Calculated properties

PW91 predicts that Ta2PSbS2 (Cm) has a DOS near EF (about ±0.2 eV) of 0.336 states/eV per atom.
r2SCAN predicts that D023 hafnium trialuminide (+1% biaxial strain in the (110) plane) has a DOS near EF (about ±0.2 eV) of 0.264 states/eV per atom, a strain energy per atom of 2.908 meV atom⁻¹ and a mean in-plane stress σ∥ (positive = tensile) of 2.726 GPa.
PBEsol gives CuAlNBr (R3m) (on the lattice of CuAlNCl) a DOS near EF (about ±0.2 eV) of 0.392 states/eV per atom and a mean carrier speed at the Fermi energy of 3.719 10⁵ m/s.
LDA gives Nb2Zr2N3 (I4/mmm) (+3.6% uniaxial strain along [110]) a DOS near EF (about ±0.2 eV) of 0.470 states/eV per atom.
PBEsol predicts that B2 AlSc (Pm-3m) (+4.5% biaxial strain in the (111) plane) has a DOS near EF (about ±0.2 eV) of 0.483 states/eV per atom, a mean carrier speed at the Fermi energy of 4.456 10⁵ m/s, a strain energy per atom of 46.10 meV atom⁻¹ and a mean in-plane stress σ∥ (positive = tensile) of 8.073 GPa.
PBEsol predicts that GeSi4C4Sn (Imm2) (-1.5% biaxial strain in the (001) plane) (remark: doubtful: the k-mesh, or the interpolation on it, may be too coarse) has a DOS near EF (about ±0.2 eV) of 0.145 states/eV per atom.
r2SCAN+rVV10 gives ReSSe (R3m) a DOS near EF (about ±0.2 eV) of 0.689 states/eV per atom and a mean carrier speed at the Fermi energy of 3.535 10⁵ m/s.
LAK gives Cu2CdMgO4 (P4mm) (at 5 GPa) a DOS near EF (about ±0.2 eV) of 0.235 states/eV per atom.